Calculated properties

Crystal	Symmetry	Case	Functional	Remark	Result
3C-SiC	F-43m	V substituting for Si, 6.25% V	TM	-	total spin moment per cell 0.918 Bohr magnetons; largest atomic spin magnetic moment 0.767 Bohr magnetons
Cr2Se3	P-31c	Co substituting for Cr (site 2 of 3), 1 in 16	DFT-HSE06	doubtful: the result may owe much to the strain of another method's geometry	total spin moment per cell 45.02 Bohr magnetons
SrBaSi	Pnma	substitutional yttrium impurity at the barium site (Y_Ba), 1 in 8	DFT-PBEsol	doubtful	total spin moment per cell 0.319 Bohr magnetons; largest atomic spin magnetic moment 0.037 Bohr magnetons
Cd₅MgS₄Te₂	P3m1	substitutional antimony impurity at the tellurium site (Sb_Te) (next to 4 Cd), 1 in 8	GAM	doubtful: the moment doesn't fit the electron count, so bands are partly filled on this k-mesh	total spin moment per cell 0.575 Bohr magnetons; largest atomic spin magnetic moment 0.122 Bohr magnetons
CuRb₂F₅	P4/mmm	neutral fluorine vacancy (V_F) (5-fold site), 32-atom cell	EV93	-	total spin moment per cell 0.993 Bohr magnetons; largest atomic spin magnetic moment 0.990 Bohr magnetons
Ag4SiO4	P42/n	Cr substituting for Si, 1 in 4	r2SCAN+rVV10	-	total spin moment per cell 2 Bohr magnetons; largest atomic spin magnetic moment 1.513 Bohr magnetons
PuNa₃O₄	Fmmm	neutral sodium self-interstitial (Naᵢ), 32-atom cell	PBEsol+SOC	doubtful: the moment doesn't fit the electron count, so bands are partly filled on this k-mesh	total spin moment per cell 11.82 Bohr magnetons; largest atomic spin magnetic moment 3.182 Bohr magnetons; largest magnitude of the atomic orbital moment μ_L 2.059 Bohr magnetons
Zn₆MgO₇	R3	neutral zinc vacancy (V_Zn) (site 1 of 2), 28-atom cell	vdW-DF2	doubtful: the moment doesn't fit the electron count, so bands are partly filled on this k-mesh	total spin moment per cell 1.867 Bohr magnetons; largest atomic spin magnetic moment 0.219 Bohr magnetons
ZrS3	P21/m	V substituting for Zr, 1 in 8	rVV10	-	total spin moment per cell 1 Bohr magnetons; largest atomic spin magnetic moment 1.020 Bohr magnetons
SnTi₄Te₈	I4̄m2	neutral titanium-on-tellurium antisite (Ti_Te) (3-fold site), 26-atom cell	DFT-PBEsol	doubtful: this method may have relaxed the cell to another structure than the given one	total spin moment per cell 4.997 Bohr magnetons; largest atomic spin magnetic moment 1.525 Bohr magnetons
Mg2GaPN4	Pmn21	Ge substituting for Ga, 1 in 4	DFT-r2SCAN	-	total spin moment per cell 1 Bohr magnetons; largest atomic spin magnetic moment 0.166 Bohr magnetons
LuGaB2O5N	P1	far pair	DFT-PBEsol	-	total spin moment per cell 2 Bohr magnetons; largest atomic spin magnetic moment 0.463 Bohr magnetons; energy change ΔE on forming the pair from isolated defects -0.018 eV